[DFT-HSE06] α-quartz silica (P3₂21), Ga-As pair (Ga_Si–As_Si), in its lowest form at each charge (remark: not checked against measurements): relaxation volume in charge state 0 = 3.8 Å^3, slope of the defect formation energy versus biaxial strain in the (001) plane (tensile positive) for charge state 0 = -12 meV/%, lowest slope of formation energy vs. tensile strain among defect orientations, uniaxial stress along [100], charge 0 = -20 meV/%, strain sensitivity of the defect formation energy under [100] uniaxial tensile stress, signed maximum over orientations (q = 0) = 15 meV/%